Simulation summary

G0W0 from r2SCAN (with r2SCAN's spin-orbit coupling added) run on Al2Te3 (space group Cc, monoclinic) finished: theoretical direct QP gap (G₀W₀+SOC) = 2.65 eV, theoretical energy of the minimum direct gap above E_g in G₀W₀ with SO coupling = 0.13 eV
G0W0 from r2SCAN (with r2SCAN's spin-orbit coupling added) run on ordered In0.5Al0.5Sb (space group P-4m2, tetragonal) finished: theoretical direct QP gap (G₀W₀+SOC) = 1.17 eV, theoretical energy of the minimum direct gap above E_g in G₀W₀ with SO coupling = 0.00 eV
G0W0 from r2SCAN (with r2SCAN's spin-orbit coupling added) run on AgMg2GaS4 (space group I-42m, tetragonal) finished: theoretical direct QP gap (G₀W₀+SOC) = 3.80 eV, theoretical energy of the minimum direct gap above E_g in G₀W₀ with SO coupling = 0.10 eV
G0W0 from r2SCAN (with r2SCAN's spin-orbit coupling added) run on Ruddlesden-Popper Ba2ZrO4 (space group I4/mmm) finished: theoretical direct QP gap (G₀W₀+SOC) = 5.39 eV, theoretical energy of the minimum direct gap above E_g in G₀W₀ with SO coupling = 0.17 eV
G0W0 from r2SCAN (with r2SCAN's spin-orbit coupling added) run on Zn2Sn2AsP3 (space group C2, monoclinic) finished: theoretical direct QP gap (G₀W₀+SOC) = 1.36 eV, theoretical energy of the minimum direct gap above E_g in G₀W₀ with SO coupling = 0.00 eV
G0W0 from r2SCAN (with r2SCAN's spin-orbit coupling added) run on Ca2ScNbO6 (space group P21/c, monoclinic) finished: theoretical direct QP gap (G₀W₀+SOC) = 5.42 eV, theoretical energy of the minimum direct gap above E_g in G₀W₀ with SO coupling = 0.00 eV
G0W0 from r2SCAN (with r2SCAN's spin-orbit coupling added) run on TlSeS (space group C2, monoclinic) finished: theoretical direct QP gap (G₀W₀+SOC) = 1.79 eV, theoretical energy of the minimum direct gap above E_g in G₀W₀ with SO coupling = 0.27 eV
G0W0 from r2SCAN (with r2SCAN's spin-orbit coupling added) run on LiGaO2 (space group Pna21) finished: theoretical direct QP gap (G₀W₀+SOC) = 6.15 eV, theoretical energy of the minimum direct gap above E_g in G₀W₀ with SO coupling = 0.00 eV
G0W0 from r2SCAN (with r2SCAN's spin-orbit coupling added) run on La2Zr2O7 pyrochlore finished: theoretical direct QP gap (G₀W₀+SOC) = 6.02 eV, theoretical energy of the minimum direct gap above E_g in G₀W₀ with SO coupling = 0.00 eV
G0W0 from r2SCAN run on P4O3S6 (space group P21/m) finished: theoretical direct QP gap (G₀W₀+SOC) = 5.25 eV, theoretical energy of the minimum direct gap above E_g in G₀W₀ with SO coupling = 0.00 eV
G0W0 from r2SCAN (with r2SCAN's spin-orbit coupling added) run on CaCd2As2 (space group P-3m1, trigonal) finished: theoretical direct QP gap (G₀W₀+SOC) = 1.00 eV, theoretical energy of the minimum direct gap above E_g in G₀W₀ with SO coupling = 0.00 eV
G0W0 from r2SCAN (with r2SCAN's spin-orbit coupling added) run on Ca3Zr2O7 (space group Cmcm, orthorhombic) finished: theoretical direct QP gap (G₀W₀+SOC) = 5.76 eV, theoretical energy of the minimum direct gap above E_g in G₀W₀ with SO coupling = 0.00 eV
G0W0 from r2SCAN (with r2SCAN's spin-orbit coupling added) run on CsC2NS2O4F6 (space group C2/c, monoclinic) finished: theoretical direct QP gap (G₀W₀+SOC) = 10.09 eV, theoretical energy of the minimum direct gap above E_g in G₀W₀ with SO coupling = 0.00 eV
G0W0 from r2SCAN (with r2SCAN's spin-orbit coupling added) run on C2H4O2SeS (space group Pc, monoclinic) finished: theoretical direct QP gap (G₀W₀+SOC) = 6.19 eV, theoretical energy of the minimum direct gap above E_g in G₀W₀ with SO coupling = 0.25 eV
G0W0 from r2SCAN (with r2SCAN's spin-orbit coupling added) run on C12TeF10 (space group P21, monoclinic) finished: theoretical direct QP gap (G₀W₀+SOC) = 5.38 eV, theoretical energy of the minimum direct gap above E_g in G₀W₀ with SO coupling = 0.00 eV
G0W0 from r2SCAN (with r2SCAN's spin-orbit coupling added) run on KCdAs (space group P4/nmm, tetragonal) finished: theoretical direct QP gap (G₀W₀+SOC) = 0.94 eV, theoretical energy of the minimum direct gap above E_g in G₀W₀ with SO coupling = 0.00 eV
G0W0 from r2SCAN (with r2SCAN's spin-orbit coupling added) run on chalcopyrite LiAlTe2 finished: theoretical direct QP gap (G₀W₀+SOC) = 3.53 eV, theoretical energy of the minimum direct gap above E_g in G₀W₀ with SO coupling = 0.00 eV
G0W0 from r2SCAN (with r2SCAN's spin-orbit coupling added) run on Hg2Zn2TeSe3 (space group C2, monoclinic) finished: theoretical direct QP gap (G₀W₀+SOC) = 0.74 eV, theoretical energy of the minimum direct gap above E_g in G₀W₀ with SO coupling = 0.00 eV
G0W0 from r2SCAN (with r2SCAN's spin-orbit coupling added) run on Ag2Cr2O7 (space group P-1, triclinic) finished: theoretical direct QP gap (G₀W₀+SOC) = 2.46 eV, theoretical energy of the minimum direct gap above E_g in G₀W₀ with SO coupling = 0.05 eV
G0W0 from r2SCAN (with r2SCAN's spin-orbit coupling added) run on K2NaInSb2 (space group Cmce, orthorhombic) finished: theoretical direct QP gap (G₀W₀+SOC) = 1.36 eV, theoretical energy of the minimum direct gap above E_g in G₀W₀ with SO coupling = 0.00 eV
G0W0 from r2SCAN (with r2SCAN's spin-orbit coupling added) run on defect chalcopyrite HgGa2Se4 (space group I-4) finished: theoretical direct QP gap (G₀W₀+SOC) = 1.96 eV, theoretical energy of the minimum direct gap above E_g in G₀W₀ with SO coupling = 0.00 eV
G0W0 from r2SCAN (with r2SCAN's spin-orbit coupling added) run on POBr3 (space group Pnma, orthorhombic) finished: theoretical direct QP gap (G₀W₀+SOC) = 6.30 eV, theoretical energy of the minimum direct gap above E_g in G₀W₀ with SO coupling = 0.07 eV
G0W0 from r2SCAN (with r2SCAN's spin-orbit coupling added) run on stibnite Sb2S3 (space group Pnma) finished: theoretical direct QP gap (G₀W₀+SOC) = 1.93 eV, theoretical energy of the minimum direct gap above E_g in G₀W₀ with SO coupling = 0.07 eV
G0W0 from r2SCAN run on P4S10 (space group P-1, triclinic) finished: theoretical direct QP gap (G₀W₀+SOC) = 4.19 eV, theoretical energy of the minimum direct gap above E_g in G₀W₀ with SO coupling = 0.01 eV
G0W0 from r2SCAN (with r2SCAN's spin-orbit coupling added) run on AgCdGaTe3 (space group I-42d) finished: theoretical direct QP gap (G₀W₀+SOC) = 1.12 eV, theoretical energy of the minimum direct gap above E_g in G₀W₀ with SO coupling = 0.00 eV
G0W0 from r2SCAN (with r2SCAN's spin-orbit coupling added) run on CsTa(PO4)2 (space group C2/m, monoclinic) finished: theoretical direct QP gap (G₀W₀+SOC) = 6.50 eV, theoretical energy of the minimum direct gap above E_g in G₀W₀ with SO coupling = 0.08 eV
G0W0 from r2SCAN (with r2SCAN's spin-orbit coupling added) run on Zn2Si2AsP3 (space group C2, monoclinic) finished: theoretical direct QP gap (G₀W₀+SOC) = 2.03 eV, theoretical energy of the minimum direct gap above E_g in G₀W₀ with SO coupling = 0.00 eV
G0W0 from r2SCAN (with r2SCAN's spin-orbit coupling added) run on ordered GeTe0.75S0.25 (space group Pc, monoclinic) finished: theoretical direct QP gap (G₀W₀+SOC) = 0.92 eV, theoretical energy of the minimum direct gap above E_g in G₀W₀ with SO coupling = 0.06 eV
G0W0 from r2SCAN (with r2SCAN's spin-orbit coupling added) run on BaHgO2 (space group R-3m, rhombohedral) finished: theoretical direct QP gap (G₀W₀+SOC) = 4.62 eV, theoretical energy of the minimum direct gap above E_g in G₀W₀ with SO coupling = 0.00 eV
G0W0 from r2SCAN (with r2SCAN's spin-orbit coupling added) run on SiAsS (space group P-1, triclinic) finished: theoretical direct QP gap (G₀W₀+SOC) = 2.76 eV, theoretical energy of the minimum direct gap above E_g in G₀W₀ with SO coupling = 0.39 eV
G0W0 from r2SCAN run on C3H9O3NS (space group P212121, orthorhombic) finished: theoretical direct QP gap (G₀W₀+SOC) = 9.37 eV, theoretical energy of the minimum direct gap above E_g in G₀W₀ with SO coupling = 0.00 eV
G0W0 from r2SCAN (with r2SCAN's spin-orbit coupling added) run on ScGaO3 (space group C2/m, monoclinic) finished: theoretical direct QP gap (G₀W₀+SOC) = 6.05 eV, theoretical energy of the minimum direct gap above E_g in G₀W₀ with SO coupling = 0.00 eV